DFT results

| Formula | Case | Theory | Remark | Result |
|---|---|---|---|---|
| 4-atom Zn cluster on H-passivated Si(111) with one H per surface Si atom | most stable cluster geometry obtained, surface reaction not included | rev-vdW-DF2 | the same calculation in r2SCAN+rVV10 missed its lab check | binding energy per atom against isolated adatoms (positive if bound) 0.14 eV; energy to detach one atom as an isolated adatom 0.30 eV; energy per atom relative to the bulk metal 0.86 eV; binding energy per atom against free atoms (positive if bound) 0.25 eV; energy to split into adsorbed clusters of 2 and 2 atoms 0.47 eV |
| cluster of 3 Ta atoms on the bare TiN(100) surface | most stable cluster geometry obtained, surface reaction not included | r2SCAN+rVV10 | this method missed its lab check | binding energy per atom against isolated adatoms (positive if bound) 1.59 eV; energy per atom relative to the bulk metal 2.53 eV; binding energy per atom against free atoms (positive if bound) 5.77 eV |
| W_2 on the (101) surface of α-cristobalite SiO2 bearing 4.9 F atoms per nm² | most stable cluster geometry obtained, surface reaction not included | HSE06+D3(BJ)//r2SCAN+rVV10 | the same calculation in r2SCAN+rVV10 missed its lab check; rests on an intact structure that is metastable against reacting with the surface; the flat form isn't level | binding energy per atom against isolated adatoms (positive if bound) 1.84 eV; energy to detach one atom as an isolated adatom 3.67 eV; binding energy per atom against free atoms (positive if bound) 2.18 eV |